Computed values

tetragonal Cu2WTe4 [I-42m, tetragonal] by r²SCAN+rVV10 (remark: without LO-TO splitting) -> highest Γ-point phonon frequency 246 cm-1